formula; symmetry; case; method; quadrupole coupling eQVzz/h of ⁶⁹Ga [MHz]; net spin on the atom (in its Voronoi cell) [electrons]
wurtzite GaN; P63mc; Li on Ga's site next to Mn on Ga's site, charge 0, spin 1, about Cs symmetry, nucleus: Ga with 4 N at 1.93 to 2.02 Å, 3.19 Å from the atom with the most spin; DD-PBE0 on HSE06 geometries; 20.7; 0.006